DFT results

RbCo₂RhCl₈ in R3̄ by r2SCAN+U+rVV10 => m* of holes parallel to the (001) plane 4.8 mₑ, m*_h,∥c 5.6 mₑ
γ-CoV₂O₆ in P1̄ by r2SCAN+U => valence-band hole effective mass at an angle of 16° to c 3.2 mₑ, hole effective mass at 16 degrees from the crystallographic a direction 4.4 mₑ
BiSbS₃ in Pnma by r2SCAN+rVV10 => effective hole mass parallel to a 1.6 mₑ, m*_h,∥c 1.6 mₑ, effective mass of holes in the b direction 1.8 mₑ
C₁₆H₁₆CdN₆O₈ in P1̄ by r2SCAN+rVV10 => hole mass along an axis tilted 11° from [101̄] 17 mₑ, hole mass along an axis tilted 20° from [11̄1] 30 mₑ, hole mass along an axis tilted 20° from [011] 40 mₑ
YB₃O₆ in Ibam by r2SCAN meta-GGA => m*_h,∥c 1.1 mₑ, effective hole mass parallel to a 5.8 mₑ, effective mass of holes in the b direction 6.6 mₑ
AcFePtO₆ in P312 by r2SCAN+U => m* of holes parallel to the (001) plane 2.6 mₑ, m*_h,∥c 2.5 mₑ
C₁₂H₁₄Cl₂N₂OS in P1̄ by r2SCAN+rVV10 => hole effective mass at 6 degrees from the crystallographic a direction 5.5 mₑ, hole mass along an axis tilted 10° from [11̄1̄] 32 mₑ, hole mass along an axis tilted 3° from [011̄] 40 mₑ
Ba₆Te₂Se₃S in C2/m by r2SCAN+rVV10 => effective mass of holes in the b direction 0.42 mₑ, m*_h,∥c 0.74 mₑ, m_h* (⊥ bc plane) 2.8 mₑ
AgCoF₄ in Cmmm by r2SCAN+U => effective mass of holes in the b direction 1.8 mₑ, m*_h,∥c 6.5 mₑ, effective hole mass parallel to a 7.4 mₑ
Cs₂ZrF₆ in P3̄m1 by r2SCAN meta-GGA => m* of holes parallel to the (001) plane 30 mₑ, m*_h,∥c 27 mₑ
Ho(TeO₃)Cl in Pnma by r2SCAN meta-GGA => effective hole mass parallel to a 2.8 mₑ, m*_h,∥c 5.1 mₑ, effective mass of holes in the b direction 9.9 mₑ
K₂HgBr₂F₂ in I4/mmm by r2SCAN+rVV10 => m* of holes parallel to the (001) plane 2.0 mₑ, m*_h,∥c 14 mₑ
CsBiHgTe₃ in Cmcm by r2SCAN+rVV10 => effective hole mass parallel to a 0.34 mₑ, effective mass of holes in the b direction 0.91 mₑ, m*_h,∥c 1.2 mₑ
NaU₃O₈ in P6̄2m by r2SCAN+U => m* of holes parallel to the (001) plane 7.7 mₑ
Ba₃Al(BO₃)₃ in R3̄ by r2SCAN meta-GGA => m* of holes parallel to the (001) plane 5.5 mₑ, m*_h,∥c 7.3 mₑ
ZnFeF₄ in Cmmm by r2SCAN+U => m*_h,∥c 7.5 mₑ
GaSe2 in P-1 by r2SCAN+rVV10 => hole effective mass at 31° from the a* axis 1.2 mₑ, hole mass along an axis tilted 18° from [11̄0] 2.8 mₑ, valence-band hole effective mass at an angle of 5° to c 8.8 mₑ
AgMgF6 in P-31c by r2SCAN meta-GGA => m* of holes parallel to the (001) plane 22 mₑ, m*_h,∥c 39 mₑ
MgZnNiTi₃O₉ in P3 by r2SCAN+U => m* of holes parallel to the (001) plane 7.2 mₑ
RhTe6Cl3 in R-3c by r2SCAN+rVV10 => m* of holes parallel to the (001) plane 0.56 mₑ, m*_h,∥c 0.87 mₑ
Rb₃HoAc₂Te₆ in C2/m by r2SCAN+rVV10 => effective hole mass parallel to a 0.58 mₑ, effective mass of holes in the b direction 0.59 mₑ, hole effective mass perpendicular to the ab plane 2.6 mₑ
CeZn₃As₃ in Ama2 by r2SCAN meta-GGA => m*_h,∥c 16 mₑ
SrAu2O4 in I41/a by r2SCAN meta-GGA => m* of holes parallel to the (001) plane 5.6 mₑ, m*_h,∥c 5.1 mₑ
C18H18Br2O10 in P-1 by r2SCAN+rVV10 => effective hole mass parallel to a 1.9 mₑ, valence-band hole effective mass at an angle of 12° to c 50 mₑ